When Na$_{2}$Th$_{3}$Ge$_{3}$ (space group P6$_{3}$/mcm, no. 193) is calculated with r2SCAN+rVV10, the calculated E$_{g}$ is 0.00 eV.
When In$_{2}$Ga$_{13}$RhO$_{24}$ (space group P1, no. 1) is calculated with r2SCANh, the calculated E$_{g}$ is 2.24 eV.
When TaReO$_{6}$ (space group Pc, no. 7) is calculated with HSE06, the calculated E$_{g}$ is 1.45 eV.
When BaAl$_{2}$HfO$_{6}$ (space group C2/c, no. 15) is calculated with HSE06, the calculated E$_{g}$ is 6.42 eV.
When Ag$_{2}$In$_{2}$TeS$_{3}$ (space group C2, no. 5) is calculated with HSE06+D3, the calculated E$_{g}$ is 1.41 eV.
When Ba$_{3}$CrO$_{5}$ (space group I4/mcm, no. 140) is calculated with r2SCAN+U, the calculated E$_{g}$ is 1.78 eV.
We ran HSE06 with spin-orbit coupling on KBiTe2 (space group Fd-3m) and found that its calculated E$_{g}$ is 0.90 eV.
We ran r2SCAN+rVV10 on GdIn13Se21 (space group P1) and found that its calculated E$_{g}$ is 1.00 eV.
We ran DD-r2SCANH with spin-orbit coupling on Sr$_{2}$ScInO$_{4}$F$_{2}$ (space group P2$_{1}$/c, no. 14) and found that its calculated E$_{g}$ is 6.14 eV.
When CsNbTe$_{3}$ (space group P6$_{3}$/mmc, no. 194) is calculated with r2SCAN+rVV10, the calculated E$_{g}$ is 0.00 eV.
When TiAu$_{12}$ (space group Im$\bar{3}$, no. 204) is calculated with r2SCAN, the calculated E$_{g}$ is 0.00 eV.
When K$_{3}$Ta(O$_{2}$)$_{4}$ (potassium tetraperoxotantalate(V)) (space group I$\bar{4}$2m, no. 121) is calculated with PBE0, the calculated E$_{g}$ is 6.19 eV.
When Sc$_{2}$CI$_{2}$ (space group P$\bar{3}$c1, no. 165) is calculated with HSE06, the calculated E$_{g}$ is 0.81 eV.
When Co$_{4}$SnS$_{8}$ (space group F$\bar{4}$3m, no. 216) is calculated with HSE06, the calculated E$_{g}$ is 1.44 eV.
When Rb$_{2}$CdSn$_{2}$S$_{4}$ (space group Iba2, no. 45) is calculated with HSE06, the calculated E$_{g}$ is 1.78 eV.
When La$_{3}$Cu$_{3}$Bi$_{4}$ (space group I$\bar{4}$3d, no. 220) is calculated with r2SCANh, the calculated E$_{g}$ is 0.72 eV.